bare β-Ga2O3(010), ordered monolayer of the sulfonic acid C10H5F17O3S (R-SO3H → RSO3* + H*, R = 1H,1H,2H,2H-perfluorodecyl, H* on a surface anion), 2.91 molecules per nm², 2 per cell | BEEF-vdW on rev-vdW-DF2 geometries (remark: this kind of calculation missed its lab check; such changes were mostly too negative) | work function shift ΔΦ on coating (vacuum-level step, excluding band bending): 0.75 eV
pristine (111) facet of Ag, ordered monolayer of the alkyne C14H26 (R-C≡CH → RCC* + ½ H2, R = dodecyl), surface density 4.63 molecules per nm², 1 in each cell | BEEF-vdW on rev-vdW-DF2 geometries (remark: this kind of calculation missed its lab check; such changes were mostly too negative) | work function difference (coated minus uncoated): -1.41 eV
pristine (111) facet of Al, ordered monolayer of the carboxylic acid C7H5F9O2 (R-COOH → RCOO* + ½ H2, R = 1H,1H,2H,2H-perfluorohexyl), surface density 3.63 molecules per nm², 1 in each cell | BEEF-vdW on rev-vdW-DF2 geometries (remark: this kind of calculation missed its lab check; such changes were mostly too negative; a thicker slab binds a little more weakly) | work function difference (coated minus uncoated): 0.39 eV
pristine (10-10) facet of Ru, ordered monolayer of the carboxylic acid C13H26O2 (R-COOH → RCOO* + ½ H2, R = dodecyl), surface density 3.49 molecules per nm², 2 in each cell | rev-vdW-DF2 (remark: this kind of calculation missed its lab check; such changes were mostly too negative) | work function difference (coated minus uncoated): -1.23 eV
pristine (110) facet of Cu, ordered monolayer of the phosphonic acid C4H11O3P (R-PO(OH)2 → RPO3H* + ½ H2, R = butyl), surface density 3.19 molecules per nm², 2 in each cell | BEEF-vdW on rev-vdW-DF2 geometries (remark: this kind of calculation missed its lab check; such changes were mostly too negative; a thicker slab binds a little more weakly) | work function difference (coated minus uncoated): -0.81 eV
pristine (111) facet of Pt, ordered monolayer of the phosphonic acid C12H24F3O3P (R-PO(OH)2 → RPO3H* + ½ H2, R = 12,12,12-trifluorododecyl), surface density 3.75 molecules per nm², 1 in each cell | BEEF-vdW on rev-vdW-DF2 geometries (remark: this kind of calculation missed its lab check; such changes were mostly too negative) | work function difference (coated minus uncoated): -0.66 eV
pristine (111) facet of Rh, ordered monolayer of the sulfonic acid C4H10O3S (R-SO3H → RSO3* + ½ H2, R = butyl), surface density 3.22 molecules per nm², 1 in each cell | r2SCAN+rVV10 on rev-vdW-DF2 geometries (remark: this kind of calculation missed its lab check; such changes were mostly too negative) | work function difference (coated minus uncoated): -2.11 eV
bare Ir(111), ordered monolayer of the amine C8H19N (R-NH2 → RNH2*, R = octyl), 4.49 molecules per nm², 2 per cell | rev-vdW-DF2 (remark: this kind of calculation missed its lab check; such changes were mostly too negative) | work function difference (coated minus uncoated): -3.40 eV
bare RuAl(110), ordered monolayer of the thiol C6H5F9S (R-SH → RS* + ½ H2, R = 1H,1H,2H,2H-perfluorohexyl), 3.19 molecules per nm², 2 per cell | r2SCAN+rVV10 on rev-vdW-DF2 geometries (remark: this kind of calculation missed its lab check; r2SCAN+rVV10's magnetism here may be an artefact; such changes were mostly too negative) | work function difference (coated minus uncoated): 0.24 eV
bare wurtzite ZnO(10-10), ordered monolayer of the phosphonic acid C11H25O3P (R-PO(OH)2 → RPO3H* + H*, R = undecyl, H* on a surface anion), 3.98 molecules per nm², 2 per cell | r2SCAN+rVV10 on rev-vdW-DF2 geometries (remark: this kind of calculation missed its lab check; such changes were mostly too negative; a proton has passed between the heads, so the equation gives their average form) | work function shift ΔΦ on coating (vacuum-level step, excluding band bending): -0.17 eV
pristine (111) facet of Au, ordered monolayer of the carboxylic acid C13H23F3O2 (R-COOH → RCOO* + ½ H2, R = 12,12,12-trifluorododecyl), surface density 3.43 molecules per nm², 1 in each cell | optB88-vdW on rev-vdW-DF2 geometries (remark: this kind of calculation missed its lab check; such changes were mostly too negative; noisy by about 0.05 eV; without the herringbone reconstruction) | work function difference (coated minus uncoated): 0.07 eV
clean NiAl(110), ordered monolayer of the amine C10H6F17N (R-NH2 → RNH2*, R = 1H,1H,2H,2H-perfluorodecyl), surface density 2.47 molecules per nm², 2 in each cell | BEEF-vdW on rev-vdW-DF2 geometries (remark: this kind of calculation missed its lab check; such changes were mostly too negative) | work function difference (coated minus uncoated): -1.10 eV
pristine (0001) facet of Re, ordered monolayer of the amine C18H39N (R-NH2 → RNH2*, R = octadecyl), surface density 3.81 molecules per nm², 1 in each cell | rev-vdW-DF2 (remark: this kind of calculation missed its lab check; such changes were mostly too negative) | work function difference (coated minus uncoated): -2.65 eV
bare tetragonal SrTiO3(001), SrO-ended, ordered monolayer of the phosphonic acid C18H39O3P (R-PO(OH)2 → RPO3H* + H*, R = octadecyl, H* on a surface anion), surface density 4.95 molecules per nm², 3 in each cell | optB88-vdW on rev-vdW-DF2 geometries (remark: this kind of calculation missed its lab check; such changes were mostly too negative) | work function shift ΔΦ on coating (vacuum-level step, excluding band bending): 1.86 eV
adsorbate-free rutile-type GeO2(110), ordered monolayer of the thiol C18H38S (R-SH → RS* + H*, R = octadecyl, H* on a surface anion), surface density 4.2 molecules per nm², 3 in each cell | rev-vdW-DF2 (remark: this kind of calculation missed its lab check; sensitive to the slab's thickness; such changes were mostly too negative; not every molecule is bonded to the surface; protons moved, so the layer isn't quite the equation's product) | work function shift ΔΦ on coating (vacuum-level step, excluding band bending): -1.53 eV
adsorbate-free rutile-type SnO2(110), ordered monolayer of the thiol C10H5F17S (R-SH → RS* + H*, R = 1H,1H,2H,2H-perfluorodecyl, H* on a surface anion), surface density 3.11 molecules per nm², 2 in each cell | r2SCAN+rVV10 on rev-vdW-DF2 geometries (remark: this kind of calculation missed its lab check; sensitive to the slab's thickness; such changes were mostly too negative) | work function shift ΔΦ on coating (vacuum-level step, excluding band bending): -0.21 eV